Computed values

A substitutional La impurity at the Hf site paired with a substitutional Sr impurity at the Hf site in HfZrO4 (hafnium zirconate) [Pc] (an ordered alloy) was studied in hybrid DFT (HSE06) (remark: the host may rearrange around La_Hf–Sr_Hf(+1)), where its transition level ε(0/+1) measured from the VBM equals 0.66 eV and its transition level ε(0/+1) measured down from the CBM equals 4.92 eV.